SCAN+rVV10 predicts that TiTaWGa in F-43m (cell parameters taken from TiTaWAl) (remark: doubtful: the average over energy may be far from the value at the Fermi level itself, and can even change the other way) has a DOS within ~0.2 eV of E<sub>F</sub> of 0.367 states/eV per atom.